1. [Ce(H2O)9]⁴⁺ in the aqueous phase, tricapped trigonal prismatic, singlet: ωB97M-V/SMD//B3LYP-D4 with no outer waters lowest Wiberg bond order from Ce to water 0.44, highest Wiberg bond order from Ce to water 0.47
2. gas-phase reaction Ge(NH2)(NMe2)3 → Ge(NMe2)3 + NH2: a collision-limit estimate on PBE0-D3(BJ) (remark: not checked against measurements) log10 of an upper bound on the high-pressure rate constant in s⁻¹ (200 °C) -18.9, log10 of an upper bound on the high-pressure rate constant in s⁻¹ (300 °C) -12.3, log10 of an upper bound on the high-pressure rate constant in s⁻¹ (400 °C) -7.8
3. electron-induced heterolytic dissociation Ru(CO)2(PH3) → Ru(CO)(PH3)⁻ + CO⁺ in the gas phase: CCSD(T)//ωB97X-D3(BJ) (remark: not checked against measurements) thermochemical threshold energy at 0 K 14.83 eV
4. gaseous As(O)H⁻, doublet, anion of: hydridooxoarsenic: ωB97X-D3(BJ) harmonic wavenumber (mode 1 of 3 in ascending order) 807 cm-1, harmonic wavenumber (mode 2 of 3 in ascending order) 862 cm-1, harmonic wavenumber (mode 3 of 3 in ascending order) 1866 cm-1